With GGA-PBEsol, we obtain for the band of the rock of CH3 bonded to Si (the highest in wavenumber of 3 such; 3 modes per cell) at the reacting site after the step O-H* + SiMe3(NMe2) → O-SiMe3* + HNMe2 on hydroxyl-terminated monoclinic HfO<sub>2</sub>(-111) with 2.3 terminal and 2.3 bridged OH per nm² (1.3 nm² supercell) (remark: not checked against measurements; the product may have lower forms) an out-of-plane IR intensity per cell of 0.5 km/mol.

With r2SCAN+rVV10, we obtain for the band of the torsion of OH bonded to Hf (one mode per cell) at the reacting site before the step Hf-O-H* + HfCl4 → Hf-O-HfCl3* + HCl (earlier: HfCl4 binds at O-H and loses Cl as HCl, then H2O replaces the grafted group's Cl with OH, releasing HCl (three times)) on alpha-cristobalite SiO<sub>2</sub> (101) surface carrying 4.9 × 10¹⁴ single silanols/cm² (1.6 nm² supercell) (remark: not checked against measurements; less sure, as it couples to atoms that were held) an out-of-plane IR intensity per cell of 23 km/mol.